PdPt$_{4}$Ru in No. 123, neutral palladium-on-ruthenium antisite (Pd$_\text{Ru}$), 54-atom cell by DFT-r2SCAN => near-Fermi-level density of states (DOS, window half-width ≈ 0.4 eV) 1.284 states/eV per atom